First-principles data

We ran r²SCAN on HSE06 geometries on a Li dopant on an Al site adjacent to an O dopant on a N site in wurtzite aluminium nitride (charge 0, spin 1/2, about Cs symmetry, nucleus: N with 4 Al at 1.89 to 1.91 Å, 2.89 Å from the atom with the most spin, mean of 2 alike) (remark: in a test radical the isotropic part was over 25% off the all-electron value) and found that its isotropic hyperfine parameter A_iso of ¹⁴N is 4.21 MHz and its dipolar hyperfine coupling T of ¹⁴N (A∥ = A_iso + 2T) is 2.69 MHz.